First-principles data

crystal  symmetry  theory  result
BAsSe<sub>4</sub>  I-4, #82  r2SCAN+rVV10  elastic stiffness C16 -1.1 GPa
K<sub>2</sub>ZrGe<sub>2</sub>O<sub>7</sub>  C2/c, #15  DFT (r2SCAN)  elastic stiffness C44 39.9 GPa; elastic stiffness C55 31.8 GPa; elastic stiffness C66 41.4 GPa; elastic stiffness C15 -23.3 GPa; elastic stiffness C25 6.4 GPa; elastic stiffness C35 -7.6 GPa
Y4Mg3Rh2  P2/m  DFT (r2SCAN)  shear modulus μ 24.5 GPa; Young's modulus 63.3 GPa; Poisson's ratio (μ) 0.29; crystallographic density D<sub>x</sub> 4.70 g cm⁻³; bulk modulus B 50.6 GPa; universal anisotropy 0.43
Ag<sub>14</sub>AlSn  Amm2, #38  DFT (r2SCAN)  Ag 4d electron count per atom (filled states) 9.9; centroid of the occupied Ag 4d PDOS (E<sub>F</sub> = 0) -4.88 eV; Al 3p electron count per atom (filled states) 2.6; centroid of the occupied Al 3p PDOS (E<sub>F</sub> = 0) -3.63 eV; Sn 5s electron count per atom (filled states) 1.5; centroid of the occupied Sn 5s PDOS (E<sub>F</sub> = 0) -7.67 eV
Y<sub>12</sub>Co<sub>6</sub>Ni  Im-3, #204  DFT (r2SCAN)  V<sub>zz</sub>(Ni) 0.00 ×10²¹ V/m²
Y<sub>10</sub>Al<sub>3</sub>Bi<sub>3</sub>  P-62m, #189  DFT (r2SCAN)  partial DOS of Y 4d states at E<sub>F</sub> per eV and Y atom 0.76; partial DOS of Al 3p states at E<sub>F</sub> per eV and Al atom 0.23; partial DOS of Bi 6s states at E<sub>F</sub> per eV and Bi atom 0.007; partial DOS of Bi 6p states at E<sub>F</sub> per eV and Bi atom 0.059
Ta<sub>2</sub>Co<sub>12</sub>P<sub>7</sub>  P-6, #174  DFT (r2SCAN)  elastic stiffness C11 399 GPa; elastic stiffness C12 187 GPa; elastic stiffness C13 172 GPa; elastic stiffness C33 367 GPa; elastic stiffness C44 122 GPa
Cs<sub>2</sub>IrAgH<sub>6</sub>  P-3m1, #164  r2SCAN with spin–orbit coupling  electronic band gap at the r2SCAN+SOC level 3.23 eV